When Mg₃CdS₄ [No. 215] is calculated with r²SCAN+rVV10, the self-trapped hole level depth is 1.13 eV and the self-trapped hole (STH) binding energy is 0.09 eV.